DFT results

| crystal | system | functional | remark | result |
|---|---|---|---|---|
| otherwise unpassivated Ge(001)-(2×1) | reaction NH* → N* + H* (decomposition of an adsorbed fragment; the group's H moves to a surface Ge atom that is two bonds from its site) bridging the two atoms of one dimer (Ge and Ge), surface cell area 2.56 nm² | rev-vdW-DF2//r²SCAN+rVV10 | r2SCAN+rVV10 missed its lab check on barriers; a state with two lone dangling bonds may have a lower, spin-polarized form; other bonds change too; the forward barrier counts from a state in which a bond has already changed; the surface rearranged as it relaxed | activation barrier from the start of the path 2.01 eV |
| Si(100)-(2×1), with one H on each dimer atom | etch step (*Si)2SiI2 + I(g) → (*Si)SiI3 + *Si• (I• breaking the Si-Si back bond; once the site has reacted with 1 HI), 1.18 nm² cell | RPBE//r²SCAN+rVV10 | r2SCAN+rVV10 missed its lab check on barriers; a barrierless path may exist; a structure isn't fully relaxed; its electronic state is in doubt; semilocal DFT tends to lower or remove radicals' barriers | energy barrier from the adsorbed state 0.29 eV; Ea,rev 0.51 eV |
| α-cristobalite SiO2(101) slab with 4.9 single Si–OH groups per square nanometer of surface | reaction Ga-O-H* + SiH(NMe2)3 → Ga-O-SiH(NMe2)2* + HNMe2 (next cycle's ligand exchange; following O-H* + GaMe3 → O-GaMe2* + CH4 and then O-GaMe2* + H2O → O-GaMe(OH)* + CH4 and then O-GaMe(OH)* + H2O → O-Ga(OH)2* + CH4; the grafted Ga is bonded to one O and one OH of the surface), 1.63 nm² surface cell | RPBE//r²SCAN+rVV10 | r2SCAN+rVV10 missed its lab check on barriers; a barrierless path may exist; a higher saddle may lie on the way; a lower path may exist; the starting surface has a lower form | reaction barrier with respect to the adsorbed initial state 1.04 eV; ΔETS (vs. separated reactants) 0.95 eV |